Computed values

Compound, Space group, Case, Theory, Remark, "T for full site disorder (MLIP-based CE, DFT-scaled) [K]"
LiLaSnSi, Cmcm, pair: Si Sn, "PET-MAD scaled to r2SCAN, in a cluster expansion on structures that the potential relaxed and DFT didn't", or higher, 4000